L12 Pd3Ni by DFT-LDA (remark: doubtful: it includes the strain energy of another functional's geometry) => ΔH_mix from the Fm-3m end members Ni and Pd 37.64 meV/atom